{"compound": "TaFe2Ir", "space_group": "P4/mmm", "method": "DFT-r2SCAN", "net spin moment [μB per atom]": 0.00}
{"compound": "C12H8Ag2N8O6", "space_group": "C2/c, no. 15", "method": "DFT-HSE06", "calculated Eg [eV]": 2.41}